Computed values

crystal & symmetry & system & theory & result \\
\hline
ordered NaCl0.2Br0.8 & I4/mmm, tetragonal & - & PBE & formation energy -1.69 eV/atom \\
HfTiC2 & P4/mmm & W substituting for Ti, 1 in 8 & PBEsol & substitution energy 1.08 eV \\
LiNbO3-type lithium tantalate & - & (11-20) surface, 7.8 Å film & r2SCAN & mean distance to the nearest neighbour 1.897 Å; distance between the film's outermost nuclei 7.684 Å; shortest distance between two atoms 1.781 Å \\
ordered CdS0.2Se0.4Te0.4 & R3m, rhombohedral & Sb replacing Te (SbTe) (site 1 of 2), 16.7% Sb & PBE & lattice constant a 4.442 Å; lattice constant c 55.12 Å; mean distance from the doped site to its 4 nearest neighbours 2.775 Å; change in volume per atom -0.300 % \\
Zr3MoC4 (zirconium molybdenum carbide) & R-3m, rhombohedral & - & LDA & density of states within about 0.4 eV of the Fermi level 0.275 states/eV per atom \\
InGa2Al3As6 (indium gallium aluminum arsenide) & P1, triclinic & C replacing As (CAs) (site 4 of 6), 1 in 12 & PBE & lattice constant a 4.021 Å; lattice constant b 6.988 Å; lattice constant c 10.77 Å; mean distance from the doped site to its 4 nearest neighbours 2.117 Å; change in volume per atom -4.936 % \\
WTiSi2 & P-6m2 & - & optB88-vdW & density of states within about 0.4 eV of the Fermi level 0.529 states/eV per atom \\
ordered PtS0.5Se1.5 & P2/m, monoclinic & 2D sheet, 2 layers & r2SCAN & electron affinity 4.67 eV \\